Calculated properties

1. HgBe3S2Se2 (Cmm2): r2SCAN-L (remark: doubtful) reciprocal of the direction-averaged inverse hole effective mass 0.475 m₀
2. BrCl5CsGeTl (Imm2): DFT-PBEsol (remark: doubtful) reciprocal of the direction-averaged inverse hole effective mass 1.249 m₀
3. LiNaO4S (I-4): DFT (LDA) (remark: doubtful) reciprocal of the direction-averaged inverse hole effective mass 7.493 m₀
4. AlGa2Te3 (C2/m): r2SCAN+D3(BJ) reciprocal of the direction-averaged inverse hole effective mass 0.590 m₀
5. AlCuSe3Zn (Cm): DFT-HSE06 (remark: doubtful) reciprocal of the direction-averaged inverse hole effective mass 0.782 m₀
6. BeCd3Mg2Te6 (P3m1): TASK reciprocal of the direction-averaged inverse hole effective mass 0.412 m₀
7. GaAsSiSe (P3m1): HLE16 reciprocal of the direction-averaged inverse hole effective mass 0.477 m₀
8. AlAsHgSeTe3 (P1): DFT-PBEsol reciprocal of the direction-averaged inverse hole effective mass 0.372 m₀, VRH shear modulus G 9.90 GPa, isotropic Young's modulus in the Voigt–Reuss–Hill (VRH) scheme 26.21 GPa, Hill-averaged Poisson ratio 0.323, isotropic aggregate V_P 2.513 km s⁻¹
9. Ge3O8Pb (R-3): DFT-HSE06 (remark: doubtful) reciprocal of the direction-averaged inverse hole effective mass 1.594 m₀
10. Cu3S3TeV (R3m): MS-B86bl reciprocal of the direction-averaged inverse hole effective mass 0.594 m₀
11. rock-salt SrO (Fm-3m), at 4 GPa: DFT-PBEsol reciprocal of the direction-averaged inverse hole effective mass 0.790 m₀
12. Ag2Li2S4Ti (I-42m): r2SCAN+D3(BJ) reciprocal of the direction-averaged inverse hole effective mass 0.786 m₀
13. Be2KLiP2 (P-3m1): mBEEF (remark: doubtful) reciprocal of the direction-averaged inverse hole effective mass 0.452 m₀
14. HKTe (P21/m): DFT-PBEsol reciprocal of the direction-averaged inverse hole effective mass 0.595 m₀
15. Cd2Pb2SSe3 (Pm): DFT-r2SCAN reciprocal of the direction-averaged inverse hole effective mass 0.492 m₀
16. In3S2Te (C2/m): HSE06+D3(BJ) reciprocal of the direction-averaged inverse hole effective mass 0.282 m₀, VRH shear modulus G 14.50 GPa, isotropic Young's modulus in the Voigt–Reuss–Hill (VRH) scheme 37.56 GPa, maximum zone-centre phonon frequency ω_max of the modelled cell 309.4 cm^-1, excess enthalpy over a mechanical mixture of R-3m InTe and R-3m InS 14.45 meV atom⁻¹, Hill-averaged Poisson ratio 0.295
17. Mg6SeTe5 (R3): r2SCAN+D3(BJ) reciprocal of the direction-averaged inverse hole effective mass 0.541 m₀
18. As2Cs2LiNa3 (Pm): DFT-r2SCAN (remark: doubtful) reciprocal of the direction-averaged inverse hole effective mass 1.018 m₀
19. S4SeSn (P2/m): BEEF-vdW (remark: doubtful) reciprocal of the direction-averaged inverse hole effective mass 0.762 m₀
20. Cs2Rb2Au2HCl (P2/m): DFT-PBEsol (remark: doubtful) reciprocal of the direction-averaged inverse hole effective mass 0.712 m₀
21. HgKLiTe2 (I-4m2): N12-SX (remark: doubtful) reciprocal of the direction-averaged inverse hole effective mass 0.286 m₀
22. CsO (Immm): DFT (LDA) reciprocal of the direction-averaged inverse hole effective mass 1.330 m₀
23. BeCdSe2 (Pna21): OFR2 reciprocal of the direction-averaged inverse hole effective mass 0.440 m₀
24. LuMg2NbO6 (R3): DFT-r2SCAN (remark: doubtful) reciprocal of the direction-averaged inverse hole effective mass 1.979 m₀